DFT results

- CoRuAs4 [P2/m]: r²SCAN Co-site Vzz -1.01 ×10²¹ V/m², EFG asymmetry parameter η at the Co site 0.61, unsigned quadrupole coupling constant (QCC) of Co 10.2 MHz, highest Co NQR frequency 2.10 MHz, Ru-site Vzz 15.8 ×10²¹ V/m², EFG asymmetry parameter η at the Ru site 0.82
- CoSe5 [P2/m]: r²SCAN shortest Co–Se bond length 2.38 Å, distance between nearest selenium atoms 2.44 Å